DFT results

Within DFT (r2SCAN), HfW₂N₄ in Pnnm, no. 58 is found to have a G-modulus of 191 GPa and a Young's modulus E of 466 GPa.
Within DFT (r2SCAN), UO₃ in P4/mbm, no. 127 is found to have a total magnetic moment per atom of 0.00 Bohr magnetons per atom.
Within r²SCAN+rVV10, Cs₂PtO₂ in Immm, no. 71 is found to have a calculated density of 8.17 g/cc, an energy relative to the most stable decomposition products of 40 meV atom⁻¹ and an E_coh per atom of 3.83 eV per atom.
Within DFT (r2SCAN), Ba₂MnTiO₆ in Fm3̄m, no. 225 is found to have a ΔHf of -2.96 eV per atom.